DFT (r2SCAN) predicts that a neutral Te vacancy (site 4 of 6) in CdHg5Te6 [P3m1] (36-atom cell, from the pure elements) has a defect formation energy of 1.43 eV.

MACE-MPA-0 (machine-learned potential) gives CeP2 [P21/c] a volume of 20.4 Å³/atom.

HSEsol predicts that ZrMn₄In [F-43m] (remark: doubtful: the result may owe much to the strain of another method's geometry) has a density of states within about 0.4 eV of the Fermi level of 0.382 states/eV per atom, a spin polarisation near the Fermi level of 12.24 % and a largest spin moment on one atom of 3.557 μB.

DFT (r2SCAN) gives Re substituting for Pd (site 2 of 2) in D022 TaPd3 [I4/mmm] (3.7% Re) a density of states within about 0.4 eV of the Fermi level of 0.465 states/eV per atom.

DFT-PBEsol gives PdAg₄Sn [C2/m] a density of states within about 0.2 eV of the Fermi level of 0.322 states/eV per atom.

PET-OMat-S (machine-learned potential) predicts that the (001) surface of Ag₄Cu [C2/m] (11.4 Å thick layer) has a surface energy of 0.83 J/m2.

PBEsol+DMFT predicts that FeNi₆ [I4/mmm] has a largest lasting moment of a d shell in the paramagnet of 2.328 μB and a largest instantaneous moment of a d shell of 2.666 μB.

HSEsol predicts that the (11-20) surface of LiBaP [P6₃/mmc] (9.0 Å thick layer) has an electron affinity of 1.85 eV.

SOGGA predicts that a neutral nitrogen vacancy defect in Sr₃FeN₃ [P6₃/m] (28 atoms/cell) has a density of states within about 0.4 eV of the Fermi level of 0.358 states/eV per atom, a spin polarisation near the Fermi level of -3.78 %, a net spin moment of the cell of 0.190 μB and a largest spin moment on one atom of 2.310 μB.

DFT-PBEsol gives neutral interstitial aluminum in CuAlGe [F-43m] (24 atoms/cell) a density of states within about 0.4 eV of the Fermi level of 0.282 states/eV per atom.

MS-PBEl predicts that a neutral selenium vacancy defect (site 3 of 3) in Hf₂TiSe₃Te₃ [P3m1] (36 atoms/cell) has a density of states within about 0.4 eV of the Fermi level of 0.339 states/eV per atom.

BEEF-vdW gives ThTa2O7 [C2/m] a calculated widest gap near the Fermi level of 2.833 eV and a calculated gap between filled and empty levels of 2.833 eV.